With DFT-r2SCAN, we obtain for LiLa2NbO6 (space group P21/c) (remark: with a line 90% as strong at 159 cm⁻¹) a strongest Raman line between 120 and 400 cm⁻¹ of 129 cm⁻¹.